Computed values

With DFT (r2SCAN), we obtain for VOsB4 (Pmma, no. 51) a total magnetic moment per atom of 0.0 μ_B/atom.